Compound, Symmetry, System, Functional, Calculated energy band gap [eV], expt.
BSeCl, Amm2, -, HISS, 3.33, -
In6N2P2SbAs, P1, -, DFT (PBEsol), 0.00, -
bronze-phase titanium(IV) oxide, -, +0.5% uniaxial strain parallel to [001], DFT (r2SCAN), 3.19, "TiO2 (TiO2 (B), C2/m): band gap 3.0 eV (n-type)"
Ta3Ti2, I4/mmm, -, DFT (r2SCAN), 0.00, -
AlBNP, Pmc21, "under biaxial strain of +3% in the (100) plane, other dimensions fixed", PBE0, 2.34, -
Ti2SiO6, C2, -, DFT (PBEsol), 3.63, -
Hf2TiTe3H6, Cm, -, DFT-LDA, 0.00, -
Ni2AgCuIn2, P3m1, -, EV93, 0.00, -